vdW-DF2 predicts that a 2D sheet of rhombohedral ScSnSbTe$_{4}$ (space group #160) (1L) (remark: doubtful) has a conduction band minimum below the vacuum level of 3.91 eV. TPSS predicts that the (0001) surface of α-quartz SiO2 (space group P3221) (7.3 Å film) has a conduction band minimum below the vacuum level of 4.68 eV. Experiment gives SiO2 (phase not stated) an electron affinity of 0.9 eV. PBEsol predicts that the (110) surface of CsCl-type rubidium bromide (8.6 Å thick film) has a conduction band minimum below the vacuum level of 1.58 eV. LDA predicts that a 2D sheet of GaSe (gallium monoselenide) has a conduction band minimum below the vacuum level of 4.01 eV. PBE+D3(BJ) predicts that a 2D sheet of rhombohedral MoSeTe (space group #160) (thickness of 3 layers) (remark: doubtful) has a conduction band minimum below the vacuum level of 5.06 eV. r2SCAN gives the (110) surface of tetragonal SrCaTe$_{2}$ (space group #123) (19.4 Å thick film) a conduction band minimum below the vacuum level of 2.59 eV. BLYP+D3(BJ) predicts that the (0001) surface of ilmenite-type MgSnO3 (space group R-3) (14.3 Å film) has a conduction band minimum below the vacuum level of 3.05 eV. HSE06@PBE gives the (100) surface of monoclinic GeSiN$_{2}$O (space group #4) (19.2 Å thick film) a conduction band minimum below the vacuum level of 3.32 eV.